DFT results

MgAuCuSn in F-43m, #216 was studied in r²SCAN, where its ΔEf equals -0.1 eV atom⁻¹.

Within r²SCAN, La2PdAgGe2 in P-6m2 is found to have a ΔEf of -0.9 eV atom⁻¹.

InBiO4 in P2/c, #13 was studied in PBEsol+D3(BJ) (remark: doubtful: it includes the strain energy of another functional's geometry), where its ΔEf equals -1.3 eV atom⁻¹.

Within HSE, W2MoSnC4 in P3m1, #156 is found to have a ΔEf of 0.6 eV atom⁻¹.

Cd4SeO3 in Cm, #8 was studied in GGA-PBEsol, where its ΔEf equals -0.8 eV atom⁻¹.

Within WC, HfTaSi2C4 in P3m1, #156 is found to have a ΔEf of -0.1 eV atom⁻¹.

SrGa3Si in I4mm, #107 was studied in GGA-PBEsol, where its ΔEf equals -0.4 eV atom⁻¹.

Pb2OFBr in Cmme, #67 was studied in SevenNet-0+D3(BJ) (machine-learned potential), where its ΔEf equals -1.6 eV atom⁻¹.

RhCu2Ga in P4/mmm, #123 was studied in r2SCAN-L (remark: doubtful: it includes the strain energy of another functional's geometry), where its ΔEf equals -0.3 eV atom⁻¹.

Mg2CuInS4 in I-42m, #121 was studied in DFT-LDA (remark: doubtful: it includes the strain energy of another functional's geometry), where its ΔEf equals -1.0 eV atom⁻¹.

Within r²SCAN, SrAg2Y in Fm-3m, #225 is found to have a ΔEf of -0.2 eV atom⁻¹.

Na3AlP2 in Ibam was studied in SCAN+rVV10, where its ΔEf equals -0.6 eV atom⁻¹.